Calculated properties

According to r²SCAN+rVV10 on r²SCAN geometries, one excess Fe atom in organosilicate low-k dielectric (SiCOH) with 1/4 of bridges as CH$_{2}$ (charge +2, Fermi level at the gap centre, ⟨lowest-energy site⟩ averaged over the simulation cells) (remark: not checked against measurements; the glass is a bond-switching model) has a dissolution energy relative to bulk Fe of 4.59 eV and a formation energy with μ_Fe set to the energy of an isolated Fe atom of -0.29 eV.
According to DFT (r2SCAN), an interstitial Ag in organosilicate glass (SiCOH), CH3/Si = 1/3 (charge -1, Fermi level at the gap centre, ⟨lowest-energy site⟩ averaged over the simulation cells) (remark: not checked against measurements; the glass is a bond-switching model) has a dissolution energy relative to bulk Ag of 4.22 eV and a formation energy with μ_Ag set to the energy of an isolated Ag atom of 1.35 eV.
At the RPBE on r²SCAN geometries level, a Sb substitutional on Ni in dinickel silicide in Pnma, No. 62 (most stable of the symmetry-inequivalent sites) (remark: not checked against measurements) shows a solution energy of Sb relative to bulk Sb and bulk Ni of 4.04 eV.
At the RPBE on r²SCAN geometries level, an extra Bi atom in amorphous Ta50N32O18 (relaxed from the largest voids, mean over sites) (remark: not checked against measurements; a learned potential made the glass) shows a dissolution energy relative to bulk Bi of 2.57 eV.